{"formula": "GaVO4", "sg": "I-4", "xc": "r²SCAN", "formation energy from the elements [eV atom⁻¹]": -2.29}
{"formula": "cobalt manganese oxide Co4Mn9O26", "sg": "P3c1", "xc": "r²SCAN+U+rVV10", "interlayer sliding barrier [meV/Å²]": 0.21, "interlayer sliding barrier (at the harder gap if there are two) [meV/Å²]": 0.21}